Simulation summary

formula; space group; system; method; remark; electron effective mass [electron masses]
Cu1 Ga1 S3 Zn1; Cm, No. 8; -; HSEsol; -; 0.20
ScOBr (scandium oxide bromide); Pmmn, No. 59; two-dimensional structure, layer count 2; rVV10; -; 1.13
ZrW2O8 (zirconium tungstate); C2/m, No. 12; -; DFT-PBEsol; -; 0.79
Br6 Tl2 Zr1; R-3, No. 148; -; mTASK; -; 1.91
Mg3BN3; P63/m; -; WC; -; 0.32
Ag2 Ba1 F12; P-4m2, No. 115; -; mBEEF; doubtful; 1.74
ZnCdSi2As4; I-4; -; DFT (LDA); -; 0.07
BaSrSn2O4; Pmm2; -; DFT (LDA); doubtful; 0.91
Ni1 Se1 Si1; Pca21, No. 29; -; DFT-HSE06; -; 0.62
N2 O1 Ta1 Y1; Pmc21, No. 26; -; DFT-r2SCAN; -; 0.61
Mg2AgInS4; Cm; -; DFT-r2SCAN; -; 0.23
Cd5 Se4 Te1; I-4, No. 82; -; DFT (LDA); -; 0.03
Pt2 S1 Se7 Sn2; Cm, No. 8; -; TASK; -; 0.54
Ag1 Au3 Hg4 S1 Se3; P1, No. 1; -; SOGGA; doubtful: the gap is so narrow that the bands may be inverted; 0.23
Ba1 O9 Si3 Sr2; R3m, No. 160; -; revTPSS; -; 0.42
Al3 Mg1 Sb3 Te3 Zn2; Cm, No. 8; -; DFT-PBEsol; -; 0.10